At the r²SCAN+rVV10 level, the tetragonal cobalt distannide (110)/orthorhombic barium disilicate (100) interface (remark: this method failed a lab check: work of separation) shows a work of separation of 0.48 J/m². According to r²SCAN+rVV10, the tetragonal TiAlN2 (001) [rock salt (100)]/orthorhombic palladium monogermanide (011) interface has a work of separation of 2.00 J/m², a shortest distance across of 2.50 Å and a contact potential of -3.08 eV. According to r²SCAN+rVV10, I41md TaP(103) on Ia-3 Lu2O3(110) (remark: this method failed a lab check: work of separation) has a work of separation of 1.42 J/m². According to r²SCAN+rVV10, the tetragonal cesium azide (101)/orthorhombic zinc germanium nitride (100) interface has a work of separation of 0.73 J/m², a shortest distance across of 1.97 Å and an interface dipole of -0.83 eV. According to r²SCAN+rVV10, Pm-3m Mg3NF3(100) on R-3m RbSmS2(0001) has a work of separation of 0.38 J/m², a shortest distance across of 2.64 Å and an interface dipole of 1.16 eV. According to r²SCAN+rVV10, R-3m NaLuS2(0001) on Pnnm InS(010) has a work of separation of 0.30 J/m², a shortest distance across of 2.89 Å and an interface dipole of -1.70 eV. According to r²SCAN+rVV10, the hafnium oxide (010) (Pbca)/rhombohedral calcium cyanamide (01-12) interface has a work of separation of 1.30 J/m², a shortest distance across of 2.17 Å and an interface dipole of 2.06 eV. According to r²SCAN+rVV10, the trigonal Sb2Te (0001)/hexagonal cadmium sulfide (11-20) interface (remark: this method failed a lab check: work of separation) has a work of separation of 0.27 J/m². According to r²SCAN+rVV10, the rhombohedral diyttrium carbide (10-14)/monoclinic Cu6Sn5 (001) interface has a work of separation of 2.16 J/m², a shortest distance across of 2.00 Å and a contact potential of -1.59 eV. At the r²SCAN+rVV10 level, the orthorhombic Sr2In2O5 (100)/cubic silver phosphate (100) interface shows a work of separation of 1.68 J/m², a shortest distance across of 2.01 Å and an interface dipole of -0.32 eV. According to r²SCAN+rVV10, CuAu(101) on Ta2O5(110) (B-type pentoxide structure) (remark: this method failed a lab check: a work of adhesion's change between two substrates) has a work of separation of 0.87 J/m², a work of adhesion (at most twice the metal's surface energy) of 0.87 J/m² and a contact angle of 112 degrees. According to r²SCAN+rVV10, the tetragonal Ga2AsP (100) [zincblende (110)]/rhombohedral Ca2PI (10-11) interface has a work of separation of 0.48 J/m², a shortest distance across of 2.27 Å and an interface dipole of 1.03 eV.